According to HSE06 on r2SCAN geometries, a Zn atom (bonded to 4 O at 1.90 to 2.16 Å) in amorphous indium-zinc oxide (1:1 In:Zn) (defect-free quenched configuration #2) (remark: such values missed their lab check; a learned potential made the glass) has a ⁶⁷Zn quadrupole coupling constant (C_Q) of 35.6 MHz.
According to HSE06 on r2SCAN geometries, a Zn atom (bonded to 4 O; 3.89 Å from the defect) at an O vacancy (charge 0; the missing O was bonded to 1 In and 3 Zn; nearest metals Zn at 1.6 Å, Zn at 1.8 Å, In at 1.9 Å, Zn at 2.5 Å and Ga at 3.3 Å) in amorphous InGaZnO4 (remark: such values missed their lab check; a learned potential made the glass; the sign means little, as η is near 1) has a ⁶⁷Zn quadrupole coupling constant (C_Q) of -25.6 MHz.
At the HSE06 on r2SCAN geometries level, a Zn atom (bonded to 3 O; 3.81 Å from the defect) at an O vacancy (charge 0; the missing O was bonded to 1 In, 1 Ga and 1 Zn; nearest metals Ga at 1.4 Å, In at 1.8 Å, Zn at 2.5 Å, In at 3.5 Å and In at 3.5 Å) in non-crystalline In–Ga–Zn oxide with [In]:[Ga]:[Zn] = 1:1:4 (remark: such values missed their lab check; a learned potential made the glass) shows a ⁶⁷Zn quadrupole coupling constant (C_Q) of 54.3 MHz.
At the HSE06 on r2SCAN geometries level, a Zn atom (neighbours O at 1.93, 2.00 and 2.03 Å; H at 1.66 Å; nearest metal Zn at 2.57 Å; 1.66 Å from the defect) at interstitial H (charge -1; as H on metal; nearest metals Zn at 1.7 Å, Zn at 1.8 Å, Ga at 2.2 Å, Zn at 2.9 Å and Zn at 3.1 Å) in non-crystalline In–Ga–Zn oxide with [In]:[Ga]:[Zn] = 1:1:2 (remark: such values missed their lab check; a learned potential made the glass; usually not the lowest form at this charge; includes a lasting rearrangement of the glass) shows a ⁶⁷Zn quadrupole coupling constant (C_Q) of -18.6 MHz and an asymmetry η_Q of the quadrupole coupling tensor of 0.55.
According to LAK on r2SCAN geometries, a Zn atom (bonded to 4 O; 2.95 Å from the defect) at an O vacancy holding one H (charge -1; as H on metal; the missing O was bonded to 4 Zn; nearest metals Zn at 1.3 Å, Zn at 1.7 Å, Zn at 1.7 Å, Zn at 2.8 Å and In at 3.3 Å) in amorphous In-Zn oxide (In:Zn = 1:3) (remark: such values missed their lab check; a learned potential made the glass; it may ionize in a larger cell; metals trap two of the electrons, and in HSE06 such forms are almost never as stable as charge +1; includes a lasting rearrangement of the glass; the sign means little, as η is near 1) has a ⁶⁷Zn quadrupole coupling constant (C_Q) of -10.2 MHz.
At the HSE06 on r2SCAN geometries level, a Zn atom (bonded to 4 O at 1.95 to 2.13 Å) in non-crystalline In–Ga–Zn oxide with [In]:[Ga]:[Zn] = 1:3:6 (defect-free quenched configuration #4) (remark: such values missed their lab check; a learned potential made the glass) shows a ⁶⁷Zn quadrupole coupling constant (C_Q) of -23.3 MHz.
According to r2SCAN, a Zn atom (bonded to 4 O at 1.92 to 2.10 Å) in amorphous Ga-Zn oxide (Ga:Zn = 1:2) (defect-free, quenched sample 2) (remark: such values missed their lab check; a learned potential made the glass) has a ⁶⁷Zn quadrupole coupling constant (C_Q) of 17.5 MHz and an asymmetry η_Q of the quadrupole coupling tensor of 0.43.